Calculated properties

formula & symmetry & functional & energy of mixing from In8Te2Se3S3 and Al8Te2Se3S3 in the P3m1 structure [meV/atom] & highest zone-centre vibration of the computed cell [cm⁻¹] \\
\hline
AlIn7Te2Se3S3 & P3m1 & PBE+D3(BJ) & 9.503 & 342.7 \\